Simulation summary

## bare Cu(111), ordered monolayer of the phosphonic acid C6H7O3P (R-PO(OH)2 → RPO3* + H2, R = phenyl)
rev-vdW-DF2 results
remark: not checked against measurements; a small difference, which magnifies errors
ΔE_rxn per additional molecule for a coverage change from 3.64 to 4.55 nm⁻² (exothermic if negative): -3.1 eV

## bare W(110), inhibitor layer of butyltrihydroxysilane (bound by Si(nBu)(OH)3 → SiC4H11O3* + ½ H2), 1.48 nm² cell
rev-vdW-DF2//r2SCAN+rVV10 results
remark: r2SCAN+rVV10 missed its lab check on layers' densities and losses
differential reaction energy per molecule between coverages of 0 and 0.7 nm⁻²: -2.29 eV
differential reaction energy per molecule between coverages of 0.7 and 1.3 nm⁻²: -2.48 eV
differential reaction energy per molecule between coverages of 1.3 and 2 nm⁻²: -2.46 eV
differential reaction energy per molecule between coverages of 2 and 2.7 nm⁻²: -2.44 eV
differential reaction energy per molecule between coverages of 2.7 and 3.4 nm⁻²: -2.76 eV
differential reaction energy per molecule between coverages of 3.4 and 4 nm⁻²: -2.96 eV

## clean α-Al2O3(0001) surface, ordered monolayer of the thiol C12H23F3S (R-SH → RS* + H*, R = 12,12,12-trifluorododecyl, H* on a surface anion)
rev-vdW-DF2 results
remark: not checked against measurements; a small difference, which magnifies errors; at one density or more, includes a rearrangement of the surface; at one density or more, a surface atom has sunk, which raises the work function, and another form may be as low
ΔE_rxn per additional molecule for a coverage change from 3.41 to 3.83 nm⁻² (exothermic if negative): -1.7 eV

## amorphous SiO2 with 4.1 OH per nm², inhibitor layer of hexanethiol (bound by HexSH + OH* → C6H13S* + H2O), 1.45 nm² cell
r2SCAN+rVV10 results
remark: this method missed its lab check on layers' densities and losses; one patch of a glass that a learned potential made; the slab has a lower form; this layer may not form
differential reaction energy per molecule between coverages of 0 and 0.7 nm⁻²: -0.01 eV
differential reaction energy per molecule between coverages of 0.7 and 1.4 nm⁻²: 0.28 eV
differential reaction energy per molecule between coverages of 1.4 and 2.1 nm⁻²: 0.21 eV
differential reaction energy per molecule between coverages of 2.1 and 2.8 nm⁻²: 0.40 eV

## clean TiN(100), inhibitor layer of trimethylamine (bound by NMe3 → C3H8N* + ½ H2), 1.78 nm² cell
r2SCAN+rVV10 results
remark: this method missed its lab check on layers' densities and losses; its electronic state is in doubt; this layer may not form
differential reaction energy per molecule between coverages of 0 and 0.6 nm⁻²: -0.42 eV
differential reaction energy per molecule between coverages of 0.6 and 1.1 nm⁻²: -0.48 eV
differential reaction energy per molecule between coverages of 1.1 and 1.7 nm⁻²: -0.49 eV
differential reaction energy per molecule between coverages of 1.7 and 2.2 nm⁻²: -0.53 eV
differential reaction energy per molecule between coverages of 2.2 and 2.8 nm⁻²: -0.36 eV
differential reaction energy per molecule between coverages of 2.8 and 3.4 nm⁻²: 0.53 eV

## (110) face of bare molybdenum, ordered monolayer of the phosphonic acid C18H39O3P (R-PO(OH)2 → RPO3H* + ½ H2, R = octadecyl)
rev-vdW-DF2 results
remark: not checked against measurements; a small difference, which magnifies errors
ΔE_rxn per additional molecule for a coverage change from 3.58 to 4.09 nm⁻² (exothermic if negative): -4.6 eV
ΔE_rxn per additional molecule for a coverage change from 4.09 to 4.77 nm⁻² (exothermic if negative): -5.3 eV

## clean Cu2O(111) surface, ordered monolayer of the thiol C8H18S (R-SH → RS* + H*, R = octyl, H* on a surface anion)
optB88-vdW on rev-vdW-DF2 geometries results
remark: not checked against measurements; a non-stoichiometric surface may be more stable; a small difference, which magnifies errors; at one density or more, the molecules pull a cation off the surface, and may etch it; at one density or more, includes a rearrangement of the surface
ΔE_rxn per additional molecule for a coverage change from 3.23 to 4.84 nm⁻² (exothermic if negative): -2.6 eV

## amorphous HfO2 film surface with an areal OH density of 6.7/nm², inhibitor layer of pyridine (bound by pyridine → pyridine*), 1.19 nm² cell
ωB97M-V//r2SCAN+rVV10 results
remark: r2SCAN+rVV10 missed its lab check on layers' densities and losses; one more molecule would fit; one patch of a glass that a learned potential made; this layer may not form
differential reaction energy per molecule between coverages of 0.8 and 1.7 nm⁻²: -0.92 eV
differential reaction energy per molecule between coverages of 1.7 and 2.5 nm⁻²: -0.68 eV